Formula  Symmetry  Method  Volume per atom [Å3/atom]
orthorhombic S8 Ti3 Zr1  C222  GFN1-xTB (tight binding)  20.5